Task: estimate the PBEsol on r2SCAN geometries result for Fe migration by the vacancy mechanism in TaSi2 (P6222) (on Ta's site, paired with a vacancy of Ta) (remark: not checked against measurements).
Answer: solute-vacancy binding energy (positive if they attract) 0.23 eV